Task: estimate the BLYP result for chalcopyrite magnesium silicon diphosphide (+2% axial strain in the [110] direction).
Answer: energy relative to the unstrained cell 2.402 meV/atom and uniaxial stress, positive in tension 1.749 GPa

Q: What does HSE give for TiAl2 (P63/mmc) (lattice parameters set to ScAl2 values)?
A: The computed band gap is 0.0 eV.

Task: estimate the DFT-LDA result for SnSi5As8 (Pm).
Answer: density of states within about 0.4 eV of the Fermi level 0.221 states/eV per atom

Q: What does LDA+SOC give for ZnSnTe2 (R-3m)?
A: The density of states within about 0.2 eV of the Fermi level is 0.228 states/eV per atom.

Q: What does r²SCAN give for CsAlSe3 (Cc) (+1.6% biaxial (001) strain at constant perpendicular cell length)?
A: The energy relative to the unstrained cell is 1.383 meV/atom and the mean in-plane stress, positive in tension is 0.396 GPa.

Q: What does PET-OMat-S (machine-learned potential) give for Heusler TiCo2Al (Fm-3m) (remark: without LO-TO splitting)?
A: The highest zone-center phonon frequency is 340 cm⁻¹.

Q: What does optB88-vdW give for V5Al (Cmmm)?
A: The computed band gap is 0.0 eV.

Q: What does r2SCAN+rVV10 give for Ga2S2Te (R3m)?
A: The volume is 21 Å³ per atom.

Q: What does GGA-PBEsol give for Mo8CrW (P-1)?
A: The density of states within about 0.2 eV of the Fermi level is 0.650 states/eV per atom.

Q: What does optB88-vdW give for Ba6ZrS8 (Fm-3m)?
A: The computed band gap is 2.2 eV.

Task: estimate the HSEsol result for Cu2SnSiO6 (Pmm2) (remark: not the ground state).
Answer: computed band gap 2.5 eV

Task: estimate the SevenNet-0 (machine-learned potential) result for KTl2TaO4 (Cm) (-0.5% biaxial strain in the (001) plane).
Answer: energy relative to the unstrained cell 0.158 meV/atom and mean in-plane stress, positive in tension -0.231 GPa

Q: What does DFT-LDA give for Hf2Mo2CN3 (P4/mmm)?
A: The density of states within about 0.2 eV of the Fermi level is 0.535 states/eV per atom.

Q: What does r²SCAN give for TaVIr2O8 (Immm) (ε_biax = +1% in the (001) plane)?
A: The computed band gap is 0.0 eV.

Task: estimate the HSE result for TaNbMoRh (P4mm).
Answer: computed band gap 0.0 eV

Q: What does r2SCAN+D3(BJ) give for V4C2AsP3 (Pm) (remark: doubtful: the cell is unstable against strain in DFT)?
A: The shear modulus (Hill average) is 88.98 GPa, the Young's modulus (Hill average) is 230.7 GPa and the Poisson's ratio (Hill average) is 0.296.

Q: What does HSE06@PBE give for YGaN2 (P-4m2)?
A: The computed band gap is 1.5 eV.

Task: estimate the GFN1-xTB (tight binding) result for W3MoS5Se3 (P3m1) (+0.8% axial strain in the [11-20] direction) (remark: doubtful: it relaxed to a cell whose proportions differ from the given one's by over 8%).
Answer: energy relative to the unstrained cell 0.617 meV/atom and uniaxial stress, positive in tension 1.359 GPa

Q: What does PET-OMat-S (machine-learned potential) give for Rh2PtSn (P4/mmm)?
A: The volume is 16 Å³ per atom.

Task: estimate the r²SCAN result for InGa3P3Sb (P3m1).
Answer: volume 24 Å³ per atom

Task: estimate the r2SCAN+D3(BJ) result for Hf2SnS3Se3 (P3m1) (ε_biax = -3% in the (0001) plane).
Answer: strain normal to the (0001) plane 1.498 %

Q: What does HSE give for HgZn3STe3 (P3m1)?
A: The computed smallest direct gap is 0.525 eV and the hole mass (harmonic mean over directions) is 0.232 m_e.

Q: What does PET-OMat-S (machine-learned potential) give for CsKLi2Te2 (P4mm)?
A: The elastic constant C44 is 6.49 GPa, the Poisson's ratio (Hill average) is 0.254, the longitudinal speed of sound in a polycrystal is 2.614 km/s, the transverse speed of sound in a polycrystal is 1.501 km/s and the elastic Debye temperature is 153.2 K.

Q: What does DFT-LDA give for TiV2S4Se2 (P-3m1)?
A: The net magnetic moment is 0.0 μB per atom.

Task: estimate the GGA-PBEsol result for AlSiP (P3m1) (remark: without LO-TO splitting).
Answer: highest zone-center phonon frequency 492 cm⁻¹

Task: estimate the rVV10 result for NiFeSe2 (P-4m2) (remark: not the ground state).
Answer: net magnetic moment 0.4 μB per atom

Task: estimate the HSE result for NiRh3Zr8 (P422).
Answer: formation energy -0.6 eV per atom

Q: What does HSE06+D3 give for BCl3 (P63/m) (at 2 GPa)?
A: The computed smallest direct gap is 6.340 eV.

Q: What does PET-OMat-S (machine-learned potential) give for HfTi3Cu2 (P4mm)?
A: The bulk modulus is 117 GPa.

Q: What does SOGGA give for Al5P3O3 (Pmm2)?
A: The formation energy is -1.4 eV per atom.

Q: What does HSE give for Ga2SiSe (I-42d)?
A: The formation energy is -0.3 eV per atom.

Task: estimate the GGA-PBEsol result for Ta2WNb3 (Amm2).
Answer: volume 17 Å³ per atom